DFT results

crystal, space group, system, method, strain energy per atom [meV atom⁻¹], average of the two in-plane principal stresses (tension taken as positive) [GPa]
CoCuIn, "P3m1, #156", +0.5% biaxial strain in the (0001) plane, MACE-MPA-0 (machine-learned potential), 0.586, 1.294